First-principles data

r2SCAN+U gives VAuO₄ (C2/c) an E_form of -1.41 eV per atom.
r²SCAN predicts that LiSrGaO3 (Cc) has an E_form of -2.44 eV per atom.
GGA-PBEsol gives perovskite lanthanum yttrium oxide an E_form of -3.54 eV per atom.
r²SCAN gives KIn6As5Te2 (P-4m2) an E_form of -0.52 eV per atom.
r2SCAN+U gives W₃Sc₇O₂₀ (P2₁2₁2) an E_form of -3.18 eV per atom.
r2SCAN+rVV10 gives Na3Ga3SiSe8 (P422) an E_form of -0.92 eV per atom.
r2SCAN+rVV10 gives WAgS₂I (P2/c) an E_form of -0.64 eV per atom.
r2SCAN+rVV10 predicts that CsB₂C₄N (C2/c) has an E_form of -0.49 eV per atom.
r2SCAN+rVV10 gives W₃NaSe₃ (P6₃/m) an E_form of -0.52 eV per atom.
r2SCAN+rVV10 gives LaSr₁₂Ba₄SbS₁₆ (P1̄) an E_form of -2.39 eV per atom.
r²SCAN predicts that Ni₂CoFe (P4/mmm) has an E_form of -0.10 eV per atom.
r²SCAN predicts that Sn₂Sr₃O₇ (Cmcm) has an E_form of -2.57 eV per atom.
r²SCAN gives HgMo2Se4 (P-3m1) an E_form of -0.63 eV per atom.
r²SCAN gives NbMo2O6 (P42/mnm) an E_form of -2.31 eV per atom.
r²SCAN predicts that TlCu3Te3 (Cmcm) has an E_form of -0.13 eV per atom.
r2SCAN+rVV10 predicts that In₂O₃ (indium oxide) (R3̄m) has an E_form of -1.68 eV per atom. Experimentally, In2O3 (Ia-3) has a formation enthalpy of -930.9 kJ/mol (298 K).
r²SCAN gives Be4AlC2N (P3m1) an E_form of -0.55 eV per atom.
HSE06 gives U₆ZnSr₅Ba₁₂O₃₆ (P1̄) (spin-unpolarized) an E_form of -3.15 eV per atom.
HSE06 predicts that Cu3AlSiSe5 (Cc) has an E_form of -0.51 eV per atom.
r²SCAN predicts that Ga₃Hf₂Sc₃ (P6₃/mcm) has an E_form of -0.54 eV per atom.
r²SCAN gives NbBiO₅ (Cc) an E_form of -1.82 eV per atom.
r²SCAN predicts that WZn₃N₄ (Pbca) has an E_form of -0.40 eV per atom.
HSE06 gives Ca₃SrGeSi (P2₁/m) an E_form of -0.56 eV per atom.
r²SCAN gives BiHf₆Te (P4/mmm) an E_form of -0.21 eV per atom.
r2SCAN+rVV10 gives Ag2CdSnSe2S2 (P21) an E_form of -0.41 eV per atom.
r²SCAN gives Zr2Si3 (Pmma) an E_form of -0.78 eV per atom.
r2SCAN+rVV10 predicts that Pb3VO4(PO4) (R3m) has an E_form of -2.10 eV per atom.
r²SCAN gives Rh₃YbGe₂ (Imma) an E_form of -0.82 eV per atom.
r²SCAN gives BeSiN₂ (beryllium silicon nitride) (Pmc2₁) an E_form of -1.39 eV per atom.
r²SCAN gives Be₃AsN (Pm3̄m) an E_form of -0.24 eV per atom.
r²SCAN gives KAg(CN)2 (P-31c) an E_form of -0.05 eV per atom. Measurements on it find a formation enthalpy of -0.0282 eV/atom (298.15 K).
r2SCAN+U gives CrNaCs₂F₆ (Fm3̄m) an E_form of -3.13 eV per atom.